Simulation summary

Within r²SCAN+rVV10, a C atom (bonded to 3 H and Al) of intact adsorbed AlMeCl2 on Ru(0001) with 1 ML of H in fcc sites (coverage 0.99 per nm²) is found to have a shortest bond length C-H of 1.09 Å, a longest bond length C-H of 1.10 Å, a bond length C-Al of 1.94 Å and a height above the adsorbate-free surface's top heavy atom of 3.6 Å.